[DFT-HSE06] Ba₃CaTa₂O₉ (barium calcium tantalate) (space group P3̄m1, no. 164): net moment = 0.00 μB/atom
[r2SCAN+rVV10] Al₂CS (space group R3̄m, no. 166): density = 2.65 g/cm³, energy above competing phases = -27 meV/atom, cohesive energy = 5.30 eV/atom